First-principles data

Within LAK ΔSCF on r2SCAN geometries, an In atom (neighbours O at 2.10, 2.12, 2.17 and 2.32 Å; H at 1.77 Å; nearest metal In at 2.98 Å; 1.77 Å from the defect) at an O vacancy with one H 2.8 Å away (charge -1; as H on metal; the missing O was bonded to 3 In; the metals nearest to the vacant site are In at 1.4 Å, Zn at 2.0 Å, Zn at 2.4 Å, In at 2.5 Å and Zn at 3.2 Å) in amorphous In-Zn oxide (In:Zn = 2:1) (remark: not checked against measurements; a learned potential made the glass; the structure isn't a minimum in HSE06; it may ionize in a larger cell; metals trap two of the electrons, and in HSE06 such forms are almost never as stable as charge +1; without the cell's charged background, about 0.2 eV higher per unit of positive charge) is found to have a core-level In 3d binding-energy shift (relative to its element's mean in the defect-free film) of 0.07 eV.